Computed values

| compound | symmetry | case | method | remark | result |
|---|---|---|---|---|---|
| Sc2Zr3N6 | C2/m | interstitial He | r²SCAN | in a cell of 22 atoms | binding energy of one added He atom -0.61 eV; volume that one added He atom takes up 1.8 Å³ |
| Sr6MgFe2WO14 | C2 | - | r2SCAN+U | - | formation energy -2.71 eV/atom |